Calculated properties

Formula & Symmetry & Theory & Result \\
\hline
rhombohedral PbSb$_2$SnO$_6$ & R3, #146 & MACE-MPA-0+D3(BJ) (machine-learned potential) & lowest q = 0 optical phonon frequency ν$_{opt}$ (minus sign if imaginary) 45.73 cm-1 \\
trigonal SnHf$_2$Ba$_3$O$_9$ & P$\bar{3}$m1, #164 & DFT-PBEsol & E$_{form}$ -3.07 eV per atom \\